Calculated properties

Within HSE06+D3, Cs2PbI2Br2 in #139 is found to have a calculated band gap of 2.61 eV.